Computed values

AgHF2 (P63/mmc)
functional: Hartree-Fock
volume: 15.8 Å³ per atom